r2SCAN predicts that YTh4CoPd14 (space group C2/m) has a volume of 18 Å³ per atom.

r2SCAN predicts that ZrRh2Pt5Al4 (space group I4/mmm, No. 139) has a volume of 15 Å³ per atom.